(10-10) hexagonal PtAu surface (No. 194), thickness t = 14.5 Å | HSE06 (remark: doubtful: it includes the strain energy of another functional's geometry) | surface energy σ: 1.12 J/m²
hexagonal NbVN2 (No. 187), Sn incorporated on the Nb sublattice (site 2 of 2), 1 out of 12 | mBEEF (remark: doubtful: it includes the strain energy of another functional's geometry) | substitution energy: 5.72 eV
orthorhombic La2Ni2Au (No. 65), Ba incorporated on the La sublattice, doped with 8.33% barium | HSE06 | electronic DOS in a window of about ±0.4 eV centered on the Fermi energy: 0.531 states/eV per atom
tetragonal ZrW2MoN2 (No. 99) | r2SCAN+rVV10 | ΔEf: -0.24 eV atom⁻¹
(010) monoclinic GaAl2N3 surface (No. 9), thickness t = 9.4 Å | HSE06 | mean NN distance: 1.851 Å | slab thickness between the outermost nuclei: 7.755 Å | separation of the closest pair of atoms: 1.779 Å
trigonal ordered PtSe1.8Te0.2 (No. 156), neutral Se-on-Pt antisite defect (site 3 of 5), simulation box of 60 atoms | rev-vdW-DF2 | electronic DOS in a window of about ±0.4 eV centered on the Fermi energy: 0.265 states/eV per atom
(10-10) trigonal Sc2Rh3Ga surface (No. 164), thickness t = 11.4 Å | r2SCAN+SOC | E_vac − EF: 3.80 eV
orthorhombic Ni3CuAl4 (No. 47), Co incorporated on the Cu sublattice, 1 out of 4 | HSE06 | electronic DOS in a window of about ±0.4 eV centered on the Fermi energy: 0.273 states/eV per atom
monoclinic Ti2IrGe2 (No. 12) | r2SCAN | electronic DOS in a window of about ±0.4 eV centered on the Fermi energy: 0.585 states/eV per atom
cubic TiV2Ru (No. 216) | r2SCAN | electronic DOS in a window of about ±0.2 eV centered on the Fermi energy: 1.143 states/eV per atom | mean Fermi speed: 3.767 10⁵ m/s
MgNbRuAl (F-43m) | PET-MAD-S 1.6 (machine-learned potential) | polycrystalline longitudinal sound velocity: 6.067 km s⁻¹ | S-wave velocity of the polycrystalline material: 3.136 km s⁻¹ | elastic Debye temperature θD: 419.1 K
tetragonal Hf5Mn4Ga (No. 123) | HISS | electronic DOS in a window of about ±0.2 eV centered on the Fermi energy: 0.378 states/eV per atom | spin polarisation of the electronic states near the Fermi level: -23.66 % | max. atomic spin moment ms: 4.234 μ_B
PoGa2Se4 (I4/m), (101) surface, 9.7 Å film | LDA | CBM depth below vacuum: 4.25 eV
hexagonal Au3Ag2Bi3 (No. 193), Zn incorporated on the Ag sublattice, 1 out of 8 | HSE06 | electronic DOS in a window of about ±0.4 eV centered on the Fermi energy: 0.323 states/eV per atom
trigonal NiAuIn2 (No. 164) | HSE06 | theoretical band gap: 0.00 eV
monoclinic WHfTe4 (No. 8) | HSE06 (remark: doubtful: it includes the strain energy of another functional's geometry) | ΔEf: -0.36 eV atom⁻¹
tetragonal Mn2Fe3Ni3 (No. 99), Cu incorporated on the Ni sublattice (next to 4 Fe, 4 Mn and 4 Ni), 1 out of 12 | r2SCAN | electronic DOS in a window of about ±0.4 eV centered on the Fermi energy: 0.614 states/eV per atom | spin polarisation of the electronic states near the Fermi level: -49.46 % | total magnetization of the cell: 70.7 μ_B | max. atomic spin moment ms: 3.661 μ_B
orthorhombic Mn4Pt2CuAg (No. 21) | SevenNet-l3i5 (machine-learned potential) (remark: not the ground state) | ΔEf: -0.05 eV atom⁻¹
rhombohedral La2Y2Zn3Ga (No. 160) | r2SCAN | ΔEf: -0.42 eV atom⁻¹
(100) tetragonal Pd7SnGe2 surface (No. 139), thickness t = 4.0 Å | r2SCAN | mean NN distance: 2.534 Å | slab thickness between the outermost nuclei: 2.248 Å | separation of the closest pair of atoms: 2.460 Å
C54 RuAl2, Co incorporated on the Al sublattice, 1 out of 16 | r2SCAN | unit-cell parameter a: 4.695 Å | unit-cell parameter b: 7.948 Å | cell parameter along the c axis: 8.805 Å | average bond length at the dopant site (10 nearest neighbors): 2.619 Å | atomic volume change ΔΩ/Ω0: -0.396 %
(010) orthorhombic MnFeGe surface (No. 59), thickness t = 7.5 Å | HSE12s | electronic DOS in a window of about ±0.2 eV centered on the Fermi energy: 0.238 states/eV per atom | spin polarisation of the electronic states near the Fermi level: 18.20 % | max. atomic spin moment ms: 4.429 μ_B
YAlCO (R-3m), (11-20) surface, 5.2 Å film | r2SCAN | surface energy σ: 2.00 J/m²
In2GaP2As (P-3m1), (10-10) surface, 9.9 Å film | mTASK | E_vac − EF: 3.93 eV